DFT results

Compound	System	Method	Remark	Bader charge of Ru (ground state) [e]	Bader charge of Ru (with the core hole, counting its charge) [e]
adsorbate-free Ru (0001) facet	surface Ru atom (bonded to 9 Ru, and to Cl of the adsorbate; level with the adsorbate-free surface's top heavy atom; one of 4 alike) beside intact adsorbed HfCp2Cl2, coverage 0.99 per nm²	r2SCAN on r2SCAN+rVV10 geometries	at best metastable, as a reacted form is lower	0.05	-0.23